Simulation summary

a mean-field microkinetic model on RPBE//rev-vdW-DF2 (worse than guessing on published processes) predicts that thermal ALD of W on W(110) using W(C6H6)2 and N2O (doses: 10 Pa for 2 s then 100 Pa for 10 s, with 5 s purges) (remark: this model missed its lab check; the model has no sink for the precursor's carbon, so any that stays limits growth; saturation is unsure, as dense layers rebuild the surface; no growth of W, with solid WO3 favoured; that may be false, as this functional puts deposition too far uphill) has a net growth per cycle of tungsten at a deposition temperature of 100 °C of 0.00 atoms/nm² and a net growth per cycle of tungsten at a deposition temperature of 200 °C of 0.00 atoms/nm².
RPBE//rev-vdW-DF2 predicts that the conversion of surface-bound N2O to surface-bound NO and one N adatom on Ir(111) with acac preadsorbed at an areal density of 3.1 nm⁻² (1.61 nm² cell, acac: acetylacetonate) (remark: the layer rearranges into a lower form than its reference; the layer has a lower arrangement that the search missed; the barrier may be far too high, as the path may not begin at the reactant's lowest pose; the search may have missed a lower arrangement of the layer) has a reverse activation energy relative to the separately adsorbed products of 1.41 eV.
binary-encounter-Bethe (BEB) theory on Hartree-Fock orbitals with an ωB97M-V threshold predicts that gaseous GeHEt (name: ethylhydridogermanium) (remark: this method missed its lab check) has a peak electron-impact total ionization cross section (TICS) of 10.0 Å².
HSE06 ΔSCF on r2SCAN geometries predicts that an O atom (neighbours Zn at 1.95 Å (which has 4 O), In at 2.07 Å (5 O), In at 2.14 Å (6 O), In at 2.25 Å (5 O); 2.55 Å from the defect) at an O vacancy (charge 0; the missing O was bonded to 3 In and 1 Zn; nearest metals Zn at 1.6 Å, In at 2.0 Å, In at 2.0 Å, In at 2.9 Å and In at 3.1 Å) in amorphous In-Zn oxide (In:Zn = 1:1) (remark: not checked against measurements; a learned potential made the glass) has an O 1s core-level shift (CLS) from the mean O binding energy in the pristine film of 0.10 eV.
HSE06 gives N on O's site near the interface of Al2O3 on GaN(0001) (1.8 Å into the amorphous Al2O3 from interface 2, the N face, (000-1), of GaN against Al2O3, at a site bonded to 3 Al) (remark: one site in one model; one charge is only metastable; the glass itself may hold the carrier; a lower electronic state wasn't relaxed; includes a wider rearrangement of the stack; this method missed its lab check) a +3/+2 trap level above the GaN valence band edge of -0.39 eV, a distance below the GaN CBM of the Fermi level at which charge states +3 and +2 have equal formation energy of 3.60 eV, a +3/+2 trap level above the valence band edge of amorphous Al2O3 of 0.87 eV and a trap depth below the conduction band of amorphous Al2O3, +3/+2 transition of 4.57 eV.
rev-vdW-DF2 on r2SCAN+rVV10 geometries predicts that the reaction Sn-O + NH3 → Sn-NH2 + H-O of one molecule with one Sn-O bond in ZnSnO3 with an amorphous structure (at one 2.04 Å bond picked as typical, with the attacked Sn bonded to 6 O, and the leaving O to 2 Sn and 1 Zn at angles of 127° and 128° to the bond) (remark: barely checked against measurements; a learned potential made the glass; other bonds change too; probably about 0.2 eV too low, to judge by coupled cluster on molecules; the search is unsure in glasses with a metal; includes the molecule's move from another atom, where it may react more easily; a higher saddle may lie on the way) has an energy barrier relative to the most stable pre-reaction complex at the bond of 1.19 eV.
PBEsol on r2SCAN+rVV10 geometries gives the short-circuited Ru/wz-AlN/Ru heterostructure with all layers (0001)-oriented (8 cation planes thick, hcp Ru strained to fit the film, abrupt single-domain model, with 1/3 N added for each outermost cation at its top interface, polarized away from the top interface) (remark: not checked against measurements) an E_⊥ in the film (normal to the film plane, negative if opposing P) of 3.9 MV/cm.
ωB97M-V/SMD//B3LYP-D4 gives the reaction in water in which H2O2 oxidizes the Si–H bond of Si(SiH3)3–H (a molecular model of silicon) (no further explicit waters, etchant at 1 mol/L, one-step oxidation) (remark: this method missed its lab check; a closed shell was kept, though an open one is lower; B3LYP-D4 and ωB97M-V disagree, so the saddle may be misplaced; probably too high, as this functional overestimates saddles with a long O-O bond) an electronic part (gas phase) of the Gibbs activation barrier at 25 °C of 172.2 kJ mol⁻¹, an implicit solvation contribution to the free energy barrier at 25 °C of -10.2 kJ mol⁻¹, a ΔZPE term of the free-energy barrier ΔG‡ at 25 °C of -11.4 kJ mol⁻¹, a thermal enthalpy correction to ΔG‡ (excluding ZPE) at 25 °C of 4.5 kJ mol⁻¹ and an entropy term (-TΔS) of the free energy barrier at 25 °C of 30.0 kJ mol⁻¹.
HSE06 gives an O vacancy near the interface of amorphous La2O3 on amorphous SiO2 (0.8 Å into the amorphous La2O3 from interface 2, at a site bonded to 3 La + 1 Si, Fermi level at the VBM of amorphous La2O3, against O2 molecules) (remark: one site in one model; a nearby site is lower; a lower state of another sort isn't counted; a lower structure may be missing; not checked against measurements) a formation energy of the +2 charge state of 1.80 eV.
HSE06 on r2SCAN geometries gives an O atom (bonded to 2 In and 2 Zn; 2.91 Å from the defect) at an O vacancy holding two H (charge +2; as one H on metal and a hydroxyl; the missing O was bonded to 2 In, 1 Ga and 1 Zn; nearest metals In at 2.2 Å, Zn at 2.2 Å, In at 2.3 Å, Ga at 2.3 Å and In at 3.4 Å) in a-InGaZnO (In:Ga:Zn = 5:1:3) (remark: such values missed their lab check; a learned potential made the glass) a ¹⁷O quadrupole coupling constant (C_Q) of -2.42 MHz.
r2SCAN + Landauer transport gives the N interstitial at the (101) twin boundary of MnP-type NiSi (0.99 solute atoms per nm²) (remark: this method missed its lab check on pure metals' clean boundaries; a lower structure may exist; may not be converged) a ΔRA relative to the clean boundary of 0.7 fΩ m² and a specific resistance of 2.38 fΩ m².
r2SCAN+rVV10 predicts that zinc blende Zn0.67Mg0.33O with Ga on 4.17% of the cation sites and compensating vacancies on 2.08% of the cation sites (stress-free, one quasi-random Zn29Mg16Ga2O48 cell) has an effective coordination of Mg atoms of 4.0, an average first-shell bond length of Mg of 1.958 angstrom, an effective coordination of Zn atoms of 4.0, an average first-shell bond length of Zn of 1.968 angstrom, an effective coordination of Ga atoms of 4.0 and an average first-shell bond length of Ga of 1.861 angstrom.
RPBE//rev-vdW-DF2 predicts that the reaction 4 W(s) + B2H6(g) → 2 W2B(s) + 3 H2(g) (remark: not checked against measurements) has an electronic energy change of the reaction, ΔE of -1.29 eV, a thermodynamic driving force as ΔG of reaction at 200 °C, each gas at 1 bar of -2.71 eV, a thermodynamic driving force as ΔG of reaction at 300 °C, each gas at 1 bar of -2.93 eV and a thermodynamic driving force as ΔG of reaction at 400 °C, each gas at 1 bar of -3.15 eV.
transition-state theory on HSE06-D3(BJ)//r2SCAN+rVV10 predicts that the reaction O-WF5* + H2Se → O-WF4(SeH)* + HF (co-reactant's ligand exchange; following O-H* + WF6 → O-WF5* + HF; the grafted W is bonded to one O of the surface) on OH-terminated α-cristobalite SiO2(101) with 4.9 OH nm⁻² as single silanols (1.63 nm² cell) (remark: r2SCAN+rVV10 missed its lab check on barriers; a higher saddle may lie on the way) has a common logarithm of the reaction rate in s⁻¹ per open site under 1 Torr of reactant gas at 100 °C of -8.0, a common logarithm of the reaction rate in s⁻¹ per open site under 1 Torr of reactant gas at 200 °C of -6.3, a common logarithm of the reaction rate in s⁻¹ per open site under 1 Torr of reactant gas at 300 °C of -5.3, a common logarithm of the reaction rate in s⁻¹ per open site under 1 Torr of reactant gas at 400 °C of -4.5, a base-10 log of the elementary-step rate constant, in s⁻¹, from the adsorbed initial state at 100 °C of -3.6 and a base-10 log of the elementary-step rate constant, in s⁻¹, from the adsorbed initial state at 200 °C of -0.9.
r2SCAN with half a core hole gives an O atom (neighbours In at 2.07 Å (which has 5 O), In at 2.18 Å (6 O), In at 2.18 Å (6 O); 1.93 Å from the defect) at an O vacancy (charge +2; the missing O was bonded to 4 In; nearest metals In at 2.1 Å, In at 2.2 Å, In at 2.5 Å, In at 2.7 Å and In at 3.0 Å) in a-InGaZnO (In:Ga:Zn = 10:1:1) (1 eV broadening, energy scale calibrated to ZnO's measured peak) (remark: such values missed their lab check; a learned potential made the glass; includes a lasting rearrangement of the glass) an oxygen K-edge XAS onset (0.25 Mb cross-section threshold) of 530.90 eV, an O K-edge XAS centroid (528–548 eV) of 538.41 eV, an O K-edge XAS peak position (1st of 4 peaks) of 533.0 eV, an energy position of oxygen K-edge XANES peak 2 of 4 of 536.4 eV, an energy of the 3rd of 4 absorption maxima at the oxygen K edge of 539.8 eV and an O K-edge XANES peak energy (peak 4 of 4) of 544.3 eV.
CCSD(T)//ωB97X-D3(BJ) predicts that the gas-phase reaction BBr2F + HF → BBrF2 + HBr (remark: the same calculation in ωB97M-V missed its lab check on activation energies; its basis overbinds saddles with such heavy atoms, so the barrier is probably too low) has an activation enthalpy ΔH‡ at 298 K for the singlet pathway from isolated reactants of 53.7 kJ mol⁻¹.